Calculations on Ni3CoSe2S2 (space group Cmm2) with r2SCAN+SOC yield a Co orbital moment for magnetization along the b axis of 0.056 Bohr magnetons, a Co orbital moment for magnetization along the c axis of 0.044 Bohr magnetons and a S orbital moment for magnetization along the c axis of 0.003 Bohr magnetons.
Calculations on tetragonal MnKF$_3$ (space group I4/mcm, tetragonal) with r2SCAN+SOC yield a Mn orbital moment for magnetization along the c axis of 0.002 Bohr magnetons and a Mn orbital moment for magnetization along the a axis of 0.002 Bohr magnetons.
With r2SCAN, we obtain for Ca$_2$BN$_2$H (space group Pnma, orthorhombic) a polaron mass for holes of 2.6 mₑ.
Experimentally, Cu2Mg (Fd-3m) has a bulk modulus of 89.4 GPa (Voigt average from measured stiffnesses). Calculations on Cu$_2$Mg (space group Fd$\bar{3}$m, cubic) with SCAN yield a bulk modulus B$_0$ of 105 GPa.
With r2SCAN+rVV10, we obtain for Sb(0001)/In$_2$O$_3$(0001) (corundum structure) (remark: this method failed a lab check: a work of adhesion's change between two substrates) a work of separation of 0.52 J/m², a W$_{ad}$ (capped at 2γ_metal) of 0.45 J/m² and a contact angle of 0 deg.
Calculations on Fe$_2$NaBr$_8$ (space group P$\bar{1}$, triclinic) with r2SCAN+U+rVV10 shifted to the HSE06 gap yield a refractive index extrapolated to infinite wavelength of 2.09, an optical permittivity ε$_{opt}$ of 4.40, a refractive index n (λ = 589 nm) of 2.05, a zero-frequency electronic birefringence Δn(0) of 0.338, a Δn(589 nm) of 0.370 and a direct absorption onset at α = 1 μm⁻¹ of 1.57 eV.
Calculations on Ni$_2$Eu$_2$Br (space group P$\bar{6}$m2, hexagonal) with r2SCAN yield a mean atoms-in-molecules (AIM) charge on Eu of 1.27 e, a mean atoms-in-molecules (AIM) charge on Ni of -0.84 e and a mean atoms-in-molecules (AIM) charge on Br of -0.86 e.
With r2SCAN, we obtain for Au$_2$La$_6$N (space group P2$_1$/c, monoclinic) a principal component of the electric field gradient at the gold site of 21.9 ×10²¹ V/m², an asymmetry parameter η of the Au EFG tensor of 0.26, a magnitude of the Au quadrupole coupling constant of 289 MHz and a frequency of the uppermost Au NQR line of 146 MHz.